HSE06 on r2SCAN geometries run on a-InGaZnO4 at a low density of 5.24 g/cm³, O atom (neighbours Ga at 1.92 Å (which has 4 O), In at 2.16 Å (4 O), In at 2.37 Å (6 O), Zn at 2.37 Å (4 O); 2.19 Å from the defect) at an O vacancy (charge +2; the missing O was bonded to 1 In and 2 Ga; nearest metals Ga at 1.9 Å, Ga at 2.0 Å, In at 2.6 Å, In at 3.0 Å and Zn at 3.5 Å) (remark: such values missed their lab check; a learned potential made the glass) finished: ¹⁷O C_Q = -4.03 MHz, asymmetry η_Q of the quadrupole coupling tensor = 0.47